Computed values

[ωB97M-V without VV10//ωB97X-D3(BJ)] gaseous SnFCl2, name: dichlorofluorotin: dipole moment = 2.46 D